* Al0.4375Ga0.5625P0.6875Sb0.3125/GaAsP (P fraction 0.0625) interface, (001) orientation, at the in-plane lattice constant of GaAs: HSE06 with spin–orbit coupling CBM of GaAs0.9375P0.0625 relative to Al0.4375Ga0.5625P0.6875Sb0.3125 -0.180 eV, VBM of Al0.4375Ga0.5625P0.6875Sb0.3125 relative to GaAs0.9375P0.0625 0.0249 eV, calculated energy gap of Al0.4375Ga0.5625P0.6875Sb0.3125 1.51 eV, calculated energy gap of GaAs0.9375P0.0625 1.35 eV
* Al0.3125Ga0.6875As/Al0.75Ga0.25As0.8125P0.1875 on GaAs(001): HSE06 with spin–orbit coupling CBM of Al0.75Ga0.25As0.8125P0.1875 relative to Al0.3125Ga0.6875As -0.104 eV, VBM of Al0.3125Ga0.6875As relative to Al0.75Ga0.25As0.8125P0.1875 0.327 eV, calculated energy gap of Al0.3125Ga0.6875As 1.72 eV, calculated energy gap of Al0.75Ga0.25As0.8125P0.1875 1.94 eV
* trigonal HfS2(0001) deposited on cubic SrSe(100): r2SCAN+rVV10 with HSE06 band edges VBM of HfS2 relative to SrSe -1.53 eV, CBM of HfS2 relative to SrSe -2.62 eV
* 1L MoSe2 supported on IrO2(110): r2SCAN+rVV10 unrelaxed W_sep 0.513 J/m2, vertical separation dz at the interface 2.25 Å, WF of the contact 6.14 eV, change in E_vac after adding the 2D layer -0.852 eV
* 1L-InOBr/1L-InSe: r2SCAN+rVV10 Eb 10.1 meV Å⁻², interfacial distance 3.45 Å, interfacial dipole -0.00949 eV
* cubic SrS(100) deposited on rhombohedral KSmS2(10-14): r2SCAN+rVV10 with HSE06 band edges (remark: 4f levels left out) VBM of SrS relative to KSmS2 -0.0776 eV, CBM of SrS relative to KSmS2 0.248 eV
* hexagonal InGaO3(0001) deposited on hexagonal ZnO(0001)B, lattice match 2: r2SCAN+rVV10 with HSE06 band edges VBM of InGaO3 relative to ZnO -1.10 eV, CBM of InGaO3 relative to ZnO -0.322 eV
* Sb(0001) on YVO4(100) (zircon structure): r2SCAN+rVV10 (remark: this method failed a lab check: a work of adhesion's change between two substrates) reversible work per unit area to separate the interface into two free surfaces 0.320 J/m2, work of adhesion (capped at twice the metal surface energy) 0.320 J/m2
* 1L MoSe2 supported on As(01-12): r2SCAN+rVV10 unrelaxed W_sep 0.387 J/m2, vertical separation dz at the interface 3.27 Å, WF of the contact 4.54 eV, change in E_vac after adding the 2D layer -0.0594 eV
* F-43m GaAs(110) on I-42d CuInS2(110): r2SCAN+rVV10 with HSE06 band edges VBM of GaAs relative to CuInS2 0.594 eV, CBM of GaAs relative to CuInS2 0.712 eV
* tetragonal Nb4O5(100)/cubic ZnSe(110): r2SCAN+rVV10 (remark: this method failed a lab check: work of separation) work per unit area to separate the interface into two free surfaces 1.71 J/m2
* fcc Cu(100) contact on orthorhombic RbO(011): r2SCAN+rVV10 with HSE06 band edges (remark: this method failed a lab check: a barrier's change between two metals on one substrate) Schottky barrier height for electrons 2.67 eV, Schottky barrier height for holes 0.833 eV